At the PBEsol+SOC level, Ag₃K₂CsC₆ (C2/m) (remark: doubtful: it includes the strain energy of another functional's geometry) shows an alloy formation enthalpy from the P4/mmm parent compounds CsAgC₂ and KAgC₂ of 12.56 meV atom⁻¹.